DFT results

PbZrS3 in Pnma by DFT-PBE -> calculated band gap 1.4 eV
Tl2PdF6 in Fm-3m by DFT-HSE06 -> calculated band gap 3.1 eV
Cs2PdCl4 in P4/mmm by r²SCAN+rVV10 -> calculated band gap 2.0 eV
Cs3AlH4I2 in C2 by DFT-r2SCAN -> calculated band gap 4.6 eV
CsAcMgTe3 in Cmcm by DFT-HSE06 -> calculated band gap 2.8 eV
potassium hexachlorotantalate(V) in F-43m by DFT-HSE06 -> calculated band gap 3.9 eV
HfMoO4(TeO3) in P3m1 by DFT-r2SCAN -> calculated band gap 4.0 eV
CoAsTe in P21/c by DFT-PBEsol -> calculated band gap 0.0 eV